N_O with added F near the a-Al₂O₃/a-InGaZnO₄ interface, 6.5 Å into the amorphous InGaZnO4 from interface 1
functional: HISS
remark: one site in one model; the glass itself may hold the carrier; includes a wider rearrangement of the stack; its depth differs with its charge; the same calculation in HSE06 missed its lab check
transition level above valence band of amorphous InGaZnO4 (+2/-2): 3.02 eV
transition level above valence band of amorphous InGaZnO4 (+1/-2): 3.06 eV

alpha-Al2O3 (R-3c), Ca on Al's site next to F on O's site, charge +1, spin 1/2, about C1 symmetry, nucleus: O with 4 Al at 1.87 to 2.17 Å and 1 O at 2.12 Å, with the most spin
functional: HSE06 hybrid DFT
principal ¹⁷O hyperfine value (smallest in size): 20.3 MHz
principal ¹⁷O hyperfine value (middle in size): 20.5 MHz
principal ¹⁷O hyperfine value (largest in size): -221 MHz
core-polarization part of the isotropic ¹⁷O hyperfine coupling: 67.7 MHz

ZrSiO4 (I41/amd), La on Zr's site next to interstitial H, charge -1, spin 1/2, about C1 symmetry, nucleus: O with 1 Si at 1.60 Å and 2 Zr at 2.15 to 2.20 Å, 2.15 Å from the atom with the most spin
functional: r²SCAN on HSE06 geometries
remark: this charge is never the stable one; in a test radical the isotropic part was over 25% off the all-electron value
isotropic ¹⁷O hyperfine coupling a: 1.07 MHz
axial ¹⁷O hyperfine coupling b (A∥ = a + 2b): -1.65 MHz

amorphous indium zinc oxide with an atomic In:Zn ratio of 2:1, O atom (bonded to 2 In and 2 Zn; 3.42 Å from the defect) at an O vacancy holding one H (charge +1; as H on metal; the missing O was bonded to 3 In; nearest metals In at 2.0 Å, In at 2.3 Å, In at 2.4 Å, In at 3.1 Å and In at 3.2 Å)
functional: HSE06 on r²SCAN geometries
remark: such values missed their lab check; a learned potential made the glass; the structure isn't a minimum in HSE06
quadrupole coupling C_Q of ¹⁷O: -1.93 MHz

Zr_Mo with adjacent adsorbed H in monolayer 2H-MoSe₂ without substrate
functional: r²SCAN+rVV10
remark: the same atoms are lower as another defect; a lower bound, as the guest's own compounds aren't counted; not checked against measurements
formation energy when neutral (Mo-rich, with Zr from hcp Zr and H from H2 gas): -0.37 eV
formation energy when neutral (Se-rich, with Zr from hcp Zr and H from H2 gas): -2.41 eV

gas-phase dissociative ionization e⁻ + Ge(NMe2) → Ge + NMe2⁺ (rearranged) + 2 e⁻
functional: r²SCAN-D4//ωB97X-D3(BJ)
remark: not checked against measurements; an atom's spin-orbit lowering may be too small
thermochemical threshold energy at 0 K: 9.12 eV

copper dialuminide (I4/mcm, #140), randomly distributed Ga_Al substitutional defects, 24.8 per 100 lattice sites, or 37% of the Al sites
functional: r²SCAN on PBEsol geometries
density of states at the Fermi level: 0.30 states/(eV atom)

Ir(hfac)(CO)₂(ads) → Ir(hfac)(CO)(ads) + CO(ads) on Ir(211) bearing 7.7 O atoms per square nanometre, 1.82 nm² cell, hfac: hexafluoroacetylacetonate
functional: harmonic transition-state theory on rev-vdW-DF2
remark: this method missed its lab check on clean surfaces' barriers; the barrier may be far too high, as the path may not begin at the reactant's lowest pose; may be too fast, as any rise to the separated fragments isn't counted
log10 of the forward rate constant in s⁻¹ (200 °C): 5.7
log10 of the forward rate constant in s⁻¹ (300 °C): 7.1
log10 of the forward rate constant in s⁻¹ (400 °C): 8.0
log10 of the reaction probability per collision from the gas (300 °C, if the layer doesn't block it): -0.3

gaseous Sn(OEt)4, name: tetraethoxotin
functional: G0W0@ωB97X-D3(BJ)//ωB97X-D3(BJ)
binding energy of occupied level 1 (counted from the highest, with levels of like energy grouped): 10.2 eV

gaseous Ta(CH2Ph)Cl4, name: (benzyl)tetrachlorotantalum
functional: binary-encounter-Bethe (BEB) theory on G0W0 levels//ωB97X-D3(BJ)
remark: not checked against measurements
total electron-impact ionization cross section at 70 eV: 35.1 Å²
total electron-impact ionization cross section at 100 eV: 33.7 Å²
total electron-impact ionization cross section at 200 eV: 26.2 Å²
total electron-impact ionization cross section at 500 eV: 15.1 Å²
total electron-impact ionization cross section at 1000 eV: 9.10 Å²

Ti(CH₃)Cl₂(a) → TiCl₂(a) + CH₃(a), TiN(100), N/Ti termination
functional: harmonic transition-state theory on rev-vdW-DF2
remark: this method missed its lab check on barriers
log10 of the forward rate constant in s⁻¹ (200 °C): -0.5
log10 of the forward rate constant in s⁻¹ (300 °C): 1.8
log10 of the forward rate constant in s⁻¹ (400 °C): 3.4
log10 of the backward rate constant in s⁻¹ (300 °C, per site at unit coverages): 7.1

NiAl (Pm-3m), Sc migration by the vacancy mechanism, on Ni's site, paired with a vacancy of Ni
functional: optB86b-vdW on r²SCAN geometries
remark: not checked against measurements; an upper bound; activation energies built on it missed their lab check
migration barrier (in all three dimensions): 2.54 eV
top of the highest hop in which the guest moves (above the lowest guest-vacancy pair): 1.03 eV